Crystal & Symmetry & Case & Method & Remark & E$_{vac}$ − E$_{VBM}$ [eV] \\
\hline
ordered MgBr$_{0.5}$Cl$_{1.5}$ & C2/m & 2D slab, thickness 1 layer & PBEsol+D3 & - & 7.86 \\
As$_2$Te$_3$ (arsenic tritelluride) & C2/m & 2D slab, 4 layers thick & PBEsol+D3 & - & 4.73 \\
GaSe (gallium(II) selenide) & - & 2D slab & DFT-PBEsol & - & 5.84 \\
ordered In$_{0.5}$Ga$_{0.5}$Sb(11$\bar{2}$0) surface & P3m1 & d$_{slab}$ = 4.5 Å & DFT-HSE06 & - & 5.47 \\
Ga2AlP2As & Cm & (010) surface, 7.8 Å film & DFT-PBEsol & - & 5.36 \\
ZrO$_2$ (zirconium dioxide) & P4$_2$/nmc & (100) surface, d$_{slab}$ = 7.2 Å & DFT-PBE & - & 5.95 \\
Mg2SSe & P3m1 & (11-20) surface, 10.3 Å film & DFT-PBE & - & 6.22 \\
ordered MgS$_{0.25}$Se$_{0.75}$(11$\bar{2}$0) surface & P$\bar{6}$m2 & d$_{slab}$ = 11.1 Å & DFT (LDA) & - & 5.55 \\
LaNO$_4$(110) surface & I4$_1$/amd & d$_{slab}$ = 5.0 Å & DFT-PBE & - & 6.11 \\
InGa$_3$AsPSb$_2$(010) surface & Cm & d$_{slab}$ = 8.4 Å & DFT-r2SCAN & - & 5.03 \\
CdHgZnS3 & P3m1 & (11-20) surface, 8.0 Å film & HSE06@PBE & - & 6.58 \\
GaAl2N3 & P-3m1 & (11-20) surface, 7.3 Å film & DFT-r2SCAN & - & 4.71 \\
antifluorite lithium sulphide(110) surface & - & d$_{slab}$ = 10.1 Å & DFT-PBE & - & 5.41 \\
CdHgZnTe3 & Imm2 & (100) surface, 9.0 Å film & DFT-r2SCAN & - & 5.31 \\
ZrMo$_2$O$_8$ (zirconium molybdate) & P$\bar{3}$m1 & 2D slab, 2 layers thick & r²SCAN+rVV10 & - & 9.21 \\
WSTe & P$\bar{3}$m1 & 2D slab, 5 layers thick & PBE+D3(BJ) & doubtful & 4.97 \\